Computed values

When In4SbAs3 in P-43m is calculated with DFT-PBEsol, the enthalpy of mixing ΔH_mix from the F-43m end members InAs and InSb is 16.68 meV per atom.